First-principles data

CsRbLaPd5As2 (Cmcm, #63) was studied in r2SCAN, where its magnetic moment per atom equals 0.0 μB/atom.

Within r2SCAN+U+rVV10, (VO)2(SO4)2·H2O (P-1) is found to have a magnetic moment per atom of 0.1 μB/atom.